Relaxed structures from a DFT study of a regular Si-Si bond near the interface of SiO2 on relaxed Si0.25Ge0.75(001)

They can include metastable forms and reference structures, such as a clean host or a free molecule. Learned potentials proposed many of the starting structures, and made any amorphous part.

A reaction's end (Ge70H6O73Si66), relaxed in r2SCAN:
215
Lattice="11.2212 0 0 0 11.2212 0 0.0683 0.5976 30.4881" pbc="T T T"
O 10.599 5.541 0.089
H 2.508 8.648 0.129
O 11.081 0.356 0.36
Si 4.575 5.276 0.359
O 3.495 11.209 0.391
Ge 6.569 1.275 0.521
Ge 1.587 7.52 0.561
O 5.243 9.406 0.65
Si 6.79 6.13 0.699
Si 0.943 1.499 0.823
Si 10.013 10.423 0.839
Si 9.69 4.449 0.875
H 6.738 7.715 1.154
Si 2.729 0.407 1.82
Ge 5.463 3.137 1.777
Ge 2.79 5.844 1.891
Ge 8.274 0.28 2.004
Si 5.712 8.635 1.992
Ge 11.215 8.701 1.998
Ge 11.065 3.037 2.146
Ge 8.373 5.674 2.35
Ge 4.166 1.679 3.292
Ge 4.218 7.229 3.327
Ge 1.537 10.054 3.317
Ge 1.421 4.433 3.389
Ge 9.811 7.304 3.445
Ge 7.059 9.984 3.445
Ge 9.672 1.626 3.531
Ge 6.924 4.161 3.536
Ge 5.529 0.192 4.747
Ge 11.23 0.169 4.759
Si 2.811 3.022 4.769
Ge 5.574 5.758 4.796
Ge 11.209 5.823 4.808
Si 2.873 8.664 4.763
Si 8.443 8.637 4.868
Si 8.387 2.984 4.98
Ge 1.407 1.627 6.148
Ge 1.448 7.251 6.146
Ge 6.98 1.545 6.228
Si 4.157 4.391 6.179
Si 9.814 4.409 6.211
Ge 7.019 7.2 6.171
Si 4.197 10.012 6.173
Si 9.843 10.006 6.191
Ge 2.812 0.187 7.563
Ge 8.441 0.15 7.594
Ge 5.567 3.004 7.581
Ge 11.217 3.015 7.576
Ge 2.802 5.796 7.574
Ge 8.429 5.795 7.595
Ge 5.596 8.628 7.559
Ge 11.232 8.623 7.583
Ge 4.183 1.604 9.023
Ge 9.822 1.599 9.005
Ge 1.415 4.382 9.011
Ge 7.029 4.366 9.009
Ge 4.198 7.219 8.991
Ge 9.812 7.219 9.019
Ge 1.434 9.998 9.022
Ge 7.031 9.977 9.011
Si 2.822 3.018 10.408
Si 8.451 2.991 10.395
Ge 5.589 5.78 10.394
Ge 11.198 5.761 10.414
Si 2.838 8.607 10.407
Si 8.415 8.61 10.404
Ge 5.618 11.401 10.414
Ge 11.225 11.4 10.429
Si 9.79 9.981 11.75
Ge 1.45 1.63 11.808
Ge 7.067 1.618 11.8
Si 9.806 4.346 11.788
Si 4.194 4.386 11.777
Ge 1.436 7.174 11.768
Ge 7.014 7.202 11.78
Si 4.225 9.98 11.768
Ge 11.167 8.562 13.093
Ge 11.23 3.025 13.225
Ge 5.64 3.071 13.168
Ge 2.812 5.732 13.213
Ge 8.408 5.74 13.15
Ge 5.576 8.589 13.198
Ge 2.895 11.404 13.16
Ge 8.469 11.382 13.193
Ge 1.381 9.972 14.422
Ge 4.334 1.618 14.589
Ge 9.835 1.613 14.639
Ge 9.828 7.1 14.553
Ge 4.134 7.197 14.642
Ge 7.078 9.928 14.586
Ge 1.441 4.352 14.736
Ge 6.988 4.473 14.688
Si 8.508 8.535 15.933
Si 2.657 8.606 15.916
Si 8.422 3.032 15.986
Ge 0.076 11.359 15.959
Ge 5.756 11.373 16.005
Si 2.878 2.881 16.055
Ge 11.233 5.828 16.133
Ge 5.56 5.93 16.151
Ge 3.766 10.376 17.033
Si 2.036 0.865 17.131
Si 10.31 9.52 17.113
Si 7.228 1.553 17.34
Si 0.832 7.841 17.25
Si 4.272 4.299 17.39
Si 7.066 7.394 17.43
Ge 9.897 4.218 17.487
H 10.92 3.173 17.962
O 8.445 0.918 18.285
O 7.74 6.288 18.41
O 6.505 8.574 18.445
Si 5.56 2.662 18.537
O 3.309 5.071 18.521
H 3.964 10.017 18.503
O 9.9 9.944 18.657
O 1.862 0.801 18.793
O 1.032 7.704 18.897
O 4.368 1.609 18.964
Si 8.886 5.507 19.236
Si 9.027 11.098 19.381
Si 2.94 1.577 19.723
O 0.899 5.214 19.656
Si 2.387 4.613 19.773
O 9.955 6.61 19.787
O 2.283 3.031 19.872
O 6.251 3.145 19.922
Si 6.676 9.176 19.941
Si 0.339 6.704 19.965
O 7.717 10.404 20.043
O 9.993 0.622 20.474
O 8.169 4.816 20.527
O 5.231 9.689 20.494
Si 6.721 4.247 20.986
O 5.592 5.407 21.002
O 7.188 8.013 20.967
O 3.222 0.972 21.178
O 2.986 5.111 21.178
O 3.99 7.49 21.244
O 0.705 7.167 21.464
Si 4.245 5.958 21.686
Si 4.446 8.965 21.722
Si 10.593 11.466 21.944
O 3.147 9.793 22.188
O 10.086 9.951 22.166
O 0.985 11.443 22.184
O 6.825 3.485 22.394
Si 2.593 11.313 22.367
Si 6.982 7.97 22.575
O 5.57 8.736 22.899
O 9.955 1.245 23.037
Si 0.544 6.887 23.042
O 6.979 6.438 23.086
O 11.056 5.464 23.332
O 4.278 5.805 23.296
O 8.183 8.662 23.361
Si 9.704 9.129 23.49
O 10.794 7.98 23.709
O 3.16 0.589 23.799
O 1.969 6.947 23.785
Si 6.593 3.051 23.927
O 5.231 2.213 24.132
O 7.77 2.033 24.345
Si 9.379 1.958 24.367
O 9.946 3.446 24.419
Si 3.256 6.266 24.467
Si 10.212 5.001 24.633
Si 7.245 5.924 24.605
O 6.614 4.438 24.789
O 8.839 5.833 24.816
O 9.715 10.049 24.782
Si 4.104 1.331 24.888
O 2.879 4.975 25.348
O 3.974 7.377 25.393
O 6.601 7.046 25.599
O 9.824 1.199 25.725
O 3.149 2.372 25.667
O 11.089 5.231 25.968
Si 10.245 10.891 26.014
O 4.759 11.53 25.984
O 0.638 10.781 26.148
Si 3.278 3.805 26.38
Si 5.253 7.559 26.36
O 5.223 9.09 26.912
O 4.771 4.014 26.965
Si 4.512 10.527 27.254
O 9.581 10.282 27.358
O 2.905 10.375 27.413
Si 1.44 11.018 27.541
Si 10.849 5.122 27.557
O 5.124 6.551 27.629
O 2.311 3.83 27.653
O 1.405 1.374 27.849
O 9.329 5.578 27.9
O 11.044 3.587 28.076
Si 5.374 4.996 28.088
O 6.947 4.631 28.189
O 0.657 6.149 28.285
Si 1.252 2.877 28.396
Si 10.283 9.758 28.718
O 0.618 10.249 28.706
O 5.044 11.092 28.697
O 10.324 8.157 28.885
Si 8.171 5.317 28.984
H 4.453 7.34 29.112
O 4.677 4.835 29.531
Si 0.196 7.114 29.521
H 7.365 2.306 29.739
O 7.563 6.679 29.682
O 9.458 10.401 29.944
O 1.544 2.876 29.976
O 4.221 7.31 30.051
O 8.764 4.399 30.2
Si 5.047 11.397 30.32

A reaction's end (Ge70H6O73Si66), relaxed in r2SCAN:
215
Lattice="11.2212 0 0 0 11.2212 0 0.0683 0.5976 30.4881" pbc="T T T"
O 10.63 5.556 0.113
H 2.443 8.736 0.208
O 11.129 0.318 0.381
Ge 6.67 1.227 0.519
O 5.416 9.339 0.489
O 3.589 11.136 0.455
Ge 1.621 7.51 0.561
Si 4.791 4.876 0.695
Si 0.971 1.486 0.821
Si 6.694 6.386 0.75
Si 9.674 4.503 0.902
Si 10.053 10.391 0.853
Si 2.755 0.375 1.83
Si 5.915 8.391 1.759
Ge 5.625 2.974 1.925
Ge 2.896 5.864 1.863
Ge 8.329 0.228 2.046
Ge 0.007 8.647 2.021
Ge 11.072 3.045 2.124
Ge 8.331 5.749 2.324
Ge 4.158 1.617 3.336
Ge 1.465 4.442 3.337
Ge 4.297 7.285 3.294
Ge 1.548 10.03 3.32
Ge 7.052 9.855 3.352
Ge 9.711 1.621 3.531
Ge 9.818 7.278 3.479
Ge 7.002 4.205 3.581
Ge 5.572 0.106 4.704
Si 2.899 8.639 4.748
Ge 0.029 0.154 4.761
Si 2.82 3.026 4.763
Ge 0.023 5.796 4.795
Ge 5.567 5.762 4.793
Si 8.452 8.63 4.867
Si 8.425 2.96 4.993
Ge 1.427 1.616 6.143
Ge 1.468 7.236 6.134
Ge 6.991 1.503 6.197
Si 4.174 4.377 6.177
Si 9.849 4.395 6.214
Ge 7.037 7.183 6.168
Si 4.213 9.988 6.164
Si 9.851 9.996 6.188
Ge 2.835 0.174 7.552
Ge 0.017 2.997 7.58
Ge 5.584 2.974 7.559
Ge 2.816 5.783 7.569
Ge 8.45 5.78 7.589
Ge 0.025 8.607 7.571
Ge 5.611 8.608 7.556
Ge 8.455 11.359 7.591
Ge 4.199 1.59 9.016
Ge 9.834 1.585 9.003
Ge 7.045 4.343 8.992
Ge 1.432 4.371 9.01
Ge 4.211 7.205 8.989
Ge 9.826 7.208 9.012
Ge 1.448 9.986 9.008
Ge 7.043 9.963 9.005
Si 2.837 3.005 10.402
Si 8.463 2.979 10.39
Ge 11.209 5.749 10.409
Ge 5.604 5.761 10.382
Si 2.848 8.595 10.4
Si 8.427 8.598 10.398
Ge 5.631 11.386 10.409
Ge 11.239 11.384 10.421
Si 9.8 9.969 11.745
Ge 1.46 1.618 11.801
Ge 7.077 1.606 11.794
Si 9.816 4.336 11.783
Si 4.206 4.373 11.771
Ge 1.444 7.164 11.763
Ge 7.025 7.187 11.771
Si 4.234 9.969 11.762
Ge 8.418 5.73 13.146
Ge 11.175 8.55 13.09
Ge 11.239 3.014 13.22
Ge 5.65 3.059 13.163
Ge 2.82 5.721 13.206
Ge 5.584 8.576 13.191
Ge 2.902 11.392 13.155
Ge 8.479 11.372 13.187
Ge 1.387 9.962 14.419
Ge 4.339 1.608 14.582
Ge 9.84 1.604 14.635
Ge 9.833 7.092 14.552
Ge 4.137 7.189 14.635
Ge 7.084 9.921 14.58
Ge 1.447 4.344 14.73
Ge 6.994 4.464 14.681
Si 8.511 8.53 15.93
Si 2.661 8.597 15.914
Si 2.883 2.872 16.048
Si 8.425 3.024 15.982
Ge 0.08 11.35 15.956
Ge 5.759 11.366 16
Ge 11.239 5.821 16.132
Ge 5.563 5.922 16.141
Ge 3.769 10.369 17.029
Si 2.039 0.858 17.126
Si 10.311 9.514 17.112
Si 7.224 1.55 17.337
Si 0.835 7.836 17.253
Si 4.271 4.295 17.383
Si 7.06 7.391 17.421
Ge 9.898 4.213 17.483
H 10.915 3.168 17.966
O 8.438 0.913 18.283
O 7.733 6.285 18.4
O 6.491 8.568 18.437
Si 5.558 2.662 18.539
O 3.299 5.075 18.502
H 3.966 10.012 18.498
O 9.898 9.941 18.655
O 1.864 0.796 18.789
O 1.032 7.703 18.902
O 4.37 1.606 18.968
Si 8.881 5.507 19.226
Si 9.019 11.092 19.378
O 0.888 5.211 19.643
Si 2.937 1.58 19.718
Si 2.379 4.617 19.755
O 9.948 6.614 19.773
O 2.281 3.034 19.855
O 6.244 3.149 19.926
Si 6.661 9.171 19.933
Si 0.33 6.7 19.962
O 7.708 10.394 20.037
O 9.978 0.618 20.474
O 8.162 4.826 20.52
O 5.218 9.692 20.488
Si 6.713 4.261 20.98
O 5.581 5.418 20.992
O 7.165 8.006 20.961
O 3.208 0.986 21.181
O 2.977 5.12 21.159
O 3.973 7.503 21.252
O 0.684 7.146 21.47
Si 4.231 5.966 21.676
Si 4.432 8.979 21.723
Si 10.576 11.467 21.946
O 3.141 9.813 22.197
O 10.083 9.948 22.167
O 0.968 11.457 22.186
O 6.828 3.514 22.396
Si 2.576 11.331 22.371
Si 6.963 7.972 22.569
O 5.56 8.751 22.897
O 9.923 1.238 23.038
Si 0.525 6.877 23.05
O 6.946 6.444 23.092
O 4.258 5.799 23.285
O 8.171 8.656 23.347
O 11.044 5.456 23.362
Si 9.69 9.124 23.487
O 10.777 7.974 23.711
O 3.127 0.622 23.806
O 1.953 6.944 23.787
Si 6.573 3.069 23.92
O 5.205 2.237 24.096
O 7.741 2.043 24.347
Si 9.35 1.954 24.367
O 9.924 3.439 24.422
Si 3.25 6.28 24.46
Si 7.215 5.93 24.609
Si 10.182 4.993 24.65
O 6.574 4.447 24.8
O 8.808 5.828 24.812
O 9.684 10.039 24.783
Si 4.093 1.362 24.877
O 2.902 5.007 25.377
O 3.969 7.419 25.352
O 6.586 7.058 25.607
O 9.791 1.19 25.724
O 3.167 2.402 25.691
O 11.022 5.215 26.007
Si 10.222 10.884 26.008
O 4.774 11.558 25.954
O 0.617 10.774 26.124
Si 5.232 7.592 26.338
Si 3.26 3.832 26.416
O 5.208 9.123 26.893
O 4.718 4.039 27.086
Si 4.509 10.57 27.229
O 9.573 10.276 27.361
O 2.902 10.45 27.389
Si 1.416 11.044 27.513
O 2.227 3.853 27.634
Si 10.781 5.147 27.599
O 5.065 6.592 27.612
O 1.314 1.402 27.803
O 9.276 5.65 27.955
O 10.975 3.619 28.148
Si 5.318 5.072 28.165
O 6.888 4.727 28.284
O 0.629 6.164 28.285
Si 1.19 2.891 28.394
Si 10.288 9.77 28.721
O 0.624 10.257 28.687
O 5.052 11.136 28.67
H 4.517 7.508 28.895
O 10.331 8.174 28.916
Si 8.11 5.45 29.057
Si 0.207 7.127 29.531
O 4.607 4.988 29.612
O 7.501 6.824 29.723
O 4.165 7.859 29.727
H 7.433 2.36 29.761
H 4.626 8.688 29.906
O 9.473 10.423 29.947
O 1.562 2.841 29.957
O 8.706 4.501 30.245
Si 5.121 11.383 30.305

A reaction's end (Ge70H6O73Si66), relaxed in r2SCAN:
215
Lattice="11.2212 0 0 0 11.2212 0 0.0683 0.5976 30.4881" pbc="T T T"
H 2.701 8.495 -0.002
O 10.675 5.54 0.091
O 3.527 0.091 0.358
O 11.104 0.343 0.363
Ge 6.693 1.196 0.502
Si 6.758 6.755 0.501
Ge 1.689 7.459 0.478
Si 4.542 4.548 0.747
O 5.24 9.493 0.687
Si 0.928 1.523 0.822
Si 10.077 10.374 0.841
Si 9.661 4.538 0.88
H 5.887 5.343 1.014
Si 2.733 0.419 1.798
Si 5.946 8.535 1.82
Ge 2.875 5.851 1.895
Ge 8.35 0.21 2.045
Ge 5.63 2.839 1.987
Ge 0.094 8.646 1.965
Ge 11.035 3.074 2.124
Ge 8.271 5.832 2.2
Ge 4.345 7.283 3.275
Ge 1.584 10.036 3.295
Ge 4.138 1.558 3.386
Ge 1.442 4.431 3.357
Ge 9.832 7.272 3.408
Ge 7.071 9.915 3.429
Ge 9.71 1.626 3.526
Ge 7.01 4.256 3.512
Ge 0.041 0.153 4.741
Si 2.921 8.632 4.728
Ge 5.576 0.115 4.771
Si 2.821 3.025 4.77
Ge 5.576 5.761 4.783
Ge 11.229 5.808 4.788
Si 8.498 8.63 4.847
Si 8.41 2.991 4.951
Ge 1.431 1.609 6.142
Ge 1.47 7.246 6.117
Ge 7.063 7.184 6.147
Ge 6.995 1.548 6.204
Si 4.182 4.383 6.175
Si 9.841 4.397 6.201
Si 4.218 9.966 6.181
Si 9.872 10 6.183
Ge 2.838 0.165 7.556
Ge 8.462 0.152 7.574
Ge 5.585 2.991 7.574
Ge 11.235 2.996 7.568
Ge 2.816 5.79 7.557
Ge 8.454 5.781 7.586
Ge 0.037 8.613 7.571
Ge 5.63 8.595 7.554
Ge 4.202 1.589 9.015
Ge 9.838 1.587 9.001
Ge 1.433 4.373 8.997
Ge 7.048 4.354 9.001
Ge 4.219 7.2 8.986
Ge 9.833 7.21 9.006
Ge 1.453 9.985 9.017
Ge 7.053 9.97 8.993
Si 2.837 3.006 10.397
Si 8.466 2.98 10.39
Ge 11.213 5.749 10.404
Ge 5.604 5.762 10.39
Si 2.857 8.592 10.4
Si 8.433 8.602 10.391
Ge 5.637 11.386 10.406
Ge 11.24 11.385 10.424
Si 9.803 9.968 11.746
Ge 1.461 1.62 11.8
Ge 7.081 1.605 11.795
Si 9.82 4.337 11.782
Si 4.207 4.371 11.773
Ge 1.449 7.162 11.762
Ge 7.028 7.194 11.77
Si 4.24 9.968 11.761
Ge 8.419 5.732 13.144
Ge 11.178 8.548 13.091
Ge 11.239 3.013 13.221
Ge 5.651 3.056 13.164
Ge 2.821 5.718 13.208
Ge 5.588 8.577 13.193
Ge 2.905 11.392 13.151
Ge 8.48 11.369 13.191
Ge 1.391 9.963 14.418
Ge 4.34 1.605 14.583
Ge 9.842 1.603 14.638
Ge 9.833 7.09 14.555
Ge 4.14 7.187 14.635
Ge 7.085 9.918 14.586
Ge 1.447 4.341 14.733
Ge 6.997 4.463 14.682
Si 8.508 8.524 15.939
Si 2.664 8.597 15.913
Si 2.883 2.866 16.05
Si 8.425 3.02 15.986
Ge 0.084 11.348 15.957
Ge 5.757 11.363 16.003
Ge 11.238 5.816 16.135
Ge 5.564 5.918 16.143
Ge 3.771 10.365 17.035
Si 2.041 0.855 17.134
Si 10.312 9.511 17.111
Si 0.836 7.835 17.249
Si 7.219 1.546 17.341
Si 4.269 4.291 17.382
Si 7.06 7.38 17.435
Ge 9.902 4.205 17.488
H 10.923 3.16 17.964
O 8.428 0.902 18.288
O 7.729 6.259 18.4
Si 5.554 2.661 18.546
O 3.294 5.077 18.493
O 6.499 8.543 18.469
H 3.973 10.005 18.503
O 9.902 9.939 18.654
O 1.866 0.796 18.797
O 1.033 7.706 18.898
O 4.371 1.606 18.991
Si 8.884 5.497 19.232
Si 9.018 11.083 19.381
O 0.888 5.218 19.647
Si 2.932 1.584 19.731
Si 2.379 4.622 19.752
O 9.945 6.617 19.762
O 2.277 3.04 19.852
O 6.251 3.158 19.922
Si 0.326 6.707 19.959
Si 6.667 9.156 19.962
O 7.717 10.377 20.047
O 9.977 0.613 20.473
O 8.17 4.824 20.535
O 5.223 9.69 20.502
Si 6.72 4.257 20.99
O 5.592 5.417 21.016
O 7.163 8.003 21.009
O 3.188 0.998 21.2
O 2.986 5.126 21.15
O 3.986 7.505 21.276
O 0.67 7.163 21.465
Si 4.237 5.964 21.689
Si 4.434 8.986 21.741
Si 10.564 11.459 21.948
O 3.135 9.816 22.199
O 10.046 9.947 22.172
O 0.953 11.435 22.194
O 6.834 3.495 22.399
Si 2.562 11.328 22.384
Si 6.948 7.979 22.619
O 5.554 8.782 22.925
O 9.921 1.239 23.037
Si 0.491 6.874 23.04
O 6.89 6.462 23.162
O 10.947 5.477 23.311
O 4.242 5.787 23.296
O 8.165 8.647 23.399
Si 9.682 9.131 23.505
O 10.784 7.994 23.722
O 3.102 0.612 23.826
O 1.913 6.88 23.784
Si 6.565 3.035 23.918
O 5.196 2.199 24.077
O 7.721 1.995 24.346
Si 9.332 1.948 24.362
O 9.853 3.453 24.39
Si 3.229 6.267 24.465
Si 10.127 5.003 24.623
Si 7.16 5.909 24.667
O 6.56 4.404 24.808
O 9.697 10.061 24.79
Si 4.091 1.34 24.886
O 8.76 5.837 24.853
O 3.918 7.446 25.331
O 2.928 4.995 25.395
O 9.802 1.211 25.725
O 3.199 2.393 25.717
O 6.497 6.969 25.716
O 11.029 5.199 25.944
Si 10.233 10.905 26.016
O 4.772 11.528 25.961
O 0.626 10.796 26.143
Si 3.298 3.826 26.438
Si 5.128 7.554 26.397
O 5.187 9.094 26.938
O 4.752 4.043 27.116
Si 4.507 10.552 27.244
O 9.585 10.29 27.368
O 2.901 10.428 27.407
Si 10.784 5.113 27.535
Si 1.429 11.048 27.533
O 2.256 3.853 27.649
O 4.818 6.596 27.661
O 1.364 1.4 27.837
O 9.271 5.596 27.87
O 10.985 3.587 28.079
Si 5.216 5.127 28.226
O 0.63 6.122 28.233
Si 1.205 2.898 28.392
O 6.804 4.934 28.402
Si 10.305 9.756 28.714
O 0.633 10.267 28.707
O 5.056 11.107 28.689
O 10.385 8.158 28.864
Si 8.158 5.534 29.037
H 5.33 8.155 29.424
Si 0.235 7.088 29.481
O 4.468 4.837 29.638
O 7.825 6.992 29.689
H 7.434 2.434 29.785
O 1.519 2.894 29.968
O 9.481 10.377 29.953
O 5.369 7.499 30.127
O 8.719 4.534 30.203
Si 5.067 11.432 30.31

A reaction's end (Ge70H6O73Si66), relaxed in r2SCAN:
215
Lattice="11.2212 0 0 0 11.2212 0 0.0683 0.5976 30.4881" pbc="T T T"
O 10.659 5.537 0.083
O 3.471 0.191 0.29
O 11.081 0.366 0.352
Si 6.698 6.883 0.395
Ge 6.682 1.187 0.489
Ge 1.669 7.472 0.465
Si 4.529 4.567 0.741
Si 0.892 1.554 0.824
Si 10.065 10.388 0.833
Si 9.631 4.563 0.89
H 5.798 5.481 0.925
O 5.079 9.634 0.914
Si 2.718 0.46 1.77
Ge 2.848 5.859 1.888
Si 5.875 8.562 1.863
Ge 8.331 0.205 2.044
Ge 5.655 2.87 1.964
Ge 0.088 8.666 1.959
Ge 10.998 3.095 2.136
Ge 8.228 5.918 2.135
Ge 4.318 7.272 3.295
Ge 1.588 10.058 3.275
Ge 4.145 1.583 3.354
Ge 1.427 4.434 3.356
Ge 9.825 7.283 3.392
Ge 7.074 9.905 3.444
Ge 9.69 1.626 3.526
Ge 7.022 4.309 3.477
Ge 0.038 0.162 4.731
Si 2.905 8.648 4.724
Ge 5.572 0.129 4.753
Si 2.822 3.032 4.758
Ge 5.57 5.762 4.784
Ge 11.22 5.822 4.779
Si 8.398 3.016 4.931
Si 8.507 8.633 4.853
Ge 1.427 1.619 6.13
Ge 7.058 7.192 6.143
Ge 1.456 7.261 6.112
Ge 6.985 1.569 6.187
Si 4.176 4.387 6.172
Si 9.834 4.409 6.191
Si 4.212 9.982 6.168
Si 9.874 10.011 6.182
Ge 2.832 0.175 7.548
Ge 2.81 5.804 7.547
Ge 5.625 8.61 7.544
Ge 8.457 0.171 7.558
Ge 5.577 2.998 7.573
Ge 11.231 3.007 7.556
Ge 8.447 5.788 7.582
Ge 0.032 8.624 7.573
Ge 4.196 1.596 9.012
Ge 9.835 1.598 8.992
Ge 1.429 4.384 8.988
Ge 7.043 4.361 8.997
Ge 4.215 7.212 8.976
Ge 9.827 7.218 9.003
Ge 1.452 9.995 9.014
Ge 7.051 9.985 8.981
Si 2.832 3.015 10.39
Si 8.463 2.987 10.385
Ge 5.599 5.772 10.382
Ge 11.21 5.757 10.399
Si 2.855 8.601 10.395
Si 8.428 8.614 10.383
Ge 5.633 11.393 10.4
Ge 11.236 11.395 10.416
Si 9.8 9.977 11.739
Ge 1.457 1.629 11.794
Ge 7.078 1.612 11.79
Si 9.817 4.344 11.777
Si 4.203 4.379 11.766
Ge 1.447 7.169 11.757
Ge 7.024 7.203 11.761
Si 4.239 9.975 11.757
Ge 8.416 5.739 13.136
Ge 11.175 8.556 13.084
Ge 2.903 11.4 13.146
Ge 11.237 3.02 13.217
Ge 5.648 3.064 13.158
Ge 2.819 5.725 13.204
Ge 5.585 8.583 13.189
Ge 8.478 11.375 13.186
Ge 1.389 9.969 14.413
Ge 9.831 7.096 14.547
Ge 4.339 1.611 14.579
Ge 9.841 1.608 14.633
Ge 4.14 7.191 14.633
Ge 7.084 9.922 14.581
Ge 1.446 4.346 14.729
Ge 6.995 4.469 14.676
Si 8.508 8.527 15.933
Si 2.663 8.602 15.908
Si 2.882 2.871 16.048
Si 8.424 3.025 15.981
Ge 0.084 11.354 15.954
Ge 5.757 11.367 15.998
Ge 11.235 5.821 16.128
Ge 5.564 5.922 16.143
Ge 3.77 10.369 17.032
Si 2.042 0.859 17.134
Si 10.312 9.514 17.104
Si 0.835 7.837 17.241
Si 7.223 1.548 17.336
Si 4.273 4.291 17.382
Si 7.063 7.383 17.434
Ge 9.899 4.21 17.484
H 10.922 3.165 17.958
O 8.437 0.908 18.282
O 7.731 6.267 18.406
Si 5.558 2.657 18.541
O 3.304 5.073 18.502
O 6.504 8.551 18.464
H 3.972 10.006 18.499
O 9.9 9.937 18.648
O 1.868 0.799 18.797
O 1.032 7.705 18.89
O 4.373 1.605 18.99
Si 8.884 5.497 19.235
Si 9.024 11.087 19.375
O 0.894 5.216 19.644
Si 2.937 1.581 19.733
Si 2.384 4.62 19.758
O 9.949 6.611 19.77
O 2.284 3.038 19.864
O 6.259 3.151 19.918
Si 0.332 6.705 19.954
Si 6.673 9.165 19.956
O 7.72 10.389 20.043
O 9.991 0.609 20.467
O 8.171 4.821 20.537
O 5.229 9.692 20.502
Si 6.721 4.248 20.989
O 5.591 5.406 21.012
O 7.176 8.014 21.002
O 3.195 0.99 21.201
O 2.983 5.128 21.158
O 3.998 7.5 21.271
O 0.688 7.165 21.457
Si 4.242 5.96 21.689
Si 4.442 8.982 21.737
Si 10.575 11.452 21.942
O 3.14 9.806 22.197
O 10.055 9.94 22.164
O 0.963 11.429 22.201
O 6.823 3.483 22.398
Si 2.573 11.32 22.386
Si 6.96 7.983 22.61
O 5.561 8.775 22.923
O 9.925 1.231 23.027
Si 0.513 6.876 23.031
O 6.908 6.458 23.137
O 10.995 5.466 23.306
O 4.252 5.786 23.298
O 8.17 8.653 23.402
Si 9.692 9.127 23.5
O 10.784 7.979 23.71
O 3.127 0.593 23.828
O 1.935 6.911 23.779
Si 6.571 3.032 23.922
O 5.205 2.199 24.114
O 7.734 1.997 24.344
Si 9.345 1.945 24.353
O 9.874 3.447 24.371
Si 3.23 6.256 24.463
Si 10.153 4.996 24.606
Si 7.188 5.907 24.64
O 6.58 4.409 24.802
O 8.787 5.834 24.816
O 9.73 10.056 24.784
Si 4.093 1.329 24.905
O 2.878 4.974 25.364
O 3.933 7.39 25.375
O 9.818 1.209 25.715
O 3.169 2.381 25.707
O 6.534 6.979 25.684
O 11.035 5.195 25.939
Si 10.25 10.905 26.014
O 4.762 11.54 26.006
O 0.642 10.804 26.157
Si 3.259 3.818 26.414
Si 5.179 7.562 26.383
O 5.205 9.099 26.901
O 4.723 4.062 27.066
Si 4.512 10.536 27.277
O 9.589 10.293 27.36
O 2.906 10.4 27.433
Si 10.775 5.097 27.526
Si 1.438 11.035 27.555
O 2.251 3.847 27.65
O 4.954 6.613 27.694
O 1.388 1.387 27.875
O 9.257 5.56 27.86
O 10.978 3.565 28.053
Si 5.246 5.082 28.194
O 0.61 6.113 28.231
Si 1.197 2.892 28.397
O 6.817 4.802 28.379
Si 10.294 9.752 28.712
O 0.625 10.251 28.716
O 5.055 11.066 28.732
O 10.358 8.152 28.859
Si 8.141 5.471 29.024
H 5.286 7.55 29.11
Si 0.215 7.086 29.475
O 4.475 4.921 29.611
O 7.73 6.927 29.621
H 7.442 2.396 29.767
O 9.47 10.379 29.948
O 1.485 2.936 29.976
O 5.443 7.938 29.984
O 8.717 4.513 30.211
Si 5.017 11.444 30.342
H 2.761 9.089 30.466
